crystal & system & method & remark & nuclear quadrupole interaction constant C_Q(¹¹⁵In) [MHz] \\
\hline
amorphous InGaZnO4 of low density (5.53 g/cm³) & In atom (bonded to 5 O; 3.22 Å from the defect) at an O vacancy holding one H (charge -1; as H on metal; the missing O was bonded to 1 Ga and 3 Zn; nearest metals Zn at 2.0 Å, Ga at 2.2 Å, Zn at 2.5 Å, Zn at 2.5 Å and Zn at 2.7 Å) & HSE06 on r²SCAN geometries & such values missed their lab check, which had only other elements; a learned potential made the glass; it may ionize in a larger cell; metals trap two of the electrons, and in HSE06 such forms are almost never as stable as charge +1 & -228 \\